Computed values

Q: What does optB86b-vdW give for Bi substituting for S in Sn3Ge2S2Se8 (space group P-3m1) (1 in 6) (remark: doubtful: it includes the strain energy of another functional's geometry)?
A: The substitutional energy is 1.9 eV.

Q: What does hybrid DFT (HSE06) give for a (11-20) slab of Mg1 Pb1 Se2 (space group R3m) (8.0 Å film)?
A: The IP is 5.2 eV.

Task: estimate the HISS+SOC result for a (110)-cut slab of Rh1 Ru1 Ti1 Zn1 (about 9 Å thick, with Co for the outermost Rh) (remark: doubtful: the run may have ended in a false, metastable or unconverged electronic or spin state).
Answer: E_vac − E_F 4.6 eV

Q: What does DFT (PBEsol) give for Ca3 La1 O12 Ti4 (space group Pm)?
A: The N(E) within ~0.4 eV of E_F is 0.206 states/eV per atom.

Q: What does r2SCAN+rVV10 give for a sheet of 2H-WTe2 (space group P63/mmc) (2 layers)?
A: The cleavage energy E_cl is 0.4 J m-2.

Task: estimate the DFT (r2SCAN) result for a (11-20) slab of Al1 Ba1 Mg1 Pd1 (space group R3m) (8.9 Å film).
Answer: computed E_g 0.0 eV

Q: What does HISS give for the (110) surface of MgCd4O5 (space group I4/mmm) (6.9 Å film) (remark: doubtful: this k-mesh is coarse for a metal)?
A: The IP is 5.6 eV.

Q: What does SOGGA give for Sn5SiN8 (space group R-3m)?
A: The electron effective mass m* is 0.13 m₀.